DFT results

1. AgMn5As2 (Pmmn): r²SCAN+rVV10 volume 15.6 Å³/atom
2. Al2CO (I-42d): r2SCAN volume 11.2 Å³/atom
3. Pd2Pt2In (C2/c): r2SCAN volume 15.9 Å³/atom
4. CuKS (P63/mmc): r²SCAN+rVV10 volume 21.1 Å³/atom
5. NiGa3O3 (P321): r2SCAN volume 10.9 Å³/atom
6. In2Si (P-3): r2SCAN volume 24.2 Å³/atom
7. Cu5ThSb3 (Cmcm): r²SCAN+rVV10 volume 18.8 Å³/atom
8. Y7Ge (Pnma): r2SCAN volume 31.7 Å³/atom
9. Ta2NO7 (P-1): r²SCAN+rVV10 volume 12.4 Å³/atom
10. Ti2CuSn (P4/nmm): r2SCAN volume 16.5 Å³/atom
11. Ga3BiO6 (P21/c), non-spin-polarized: r²SCAN+rVV10 volume 11.2 Å³/atom
12. Cu3AsP (Cmcm): r²SCAN+rVV10 volume 15.6 Å³/atom
13. TiGeNbTe4 (P-1): r²SCAN+rVV10 volume 26.3 Å³/atom
14. MnGaO2(BO3) (P21/c): r²SCAN+U volume 8.8 Å³/atom
15. Zr4Sc2O8Se2S (P3m1): r²SCAN+rVV10 volume 14.2 Å³/atom
16. MoY3N5 (Pbcm): r2SCAN volume 16.1 Å³/atom
17. Ti2PtTe4 (C2/m): r²SCAN+rVV10 volume 26.9 Å³/atom
18. SrTeF6 (P212121): r2SCAN volume 16.1 Å³/atom
19. CuFe2Zr (Cmcm): r2SCAN volume 14.6 Å³/atom
20. Mn2CoZnMgLiO8 (Pmn21): r²SCAN+U volume 9.8 Å³/atom
21. Rb2AgO4N (Pmm2): r2SCAN volume 19.2 Å³/atom
22. Al2TeO6 (P-31m): HSE06 volume 9.2 Å³/atom
23. TiSrTeO5 (Pc): r2SCAN volume 13.4 Å³/atom
24. GaNiYS4 (Pnma): r²SCAN+rVV10 volume 20.8 Å³/atom